First-principles data

crystal	symmetry	system	method	number of unpaired electrons (q = +2)	number of unpaired electrons (q = +1)	number of unpaired electrons (q = 0)	μ_Ge in the PAW sphere at defect charge state q = +1 [μ_B]
Mg3CdTe4	P-43m	Ge-for-Mg substitution (GeMg), an ordered alloy	r2SCAN+rVV10	0.0	1	0.0	0.13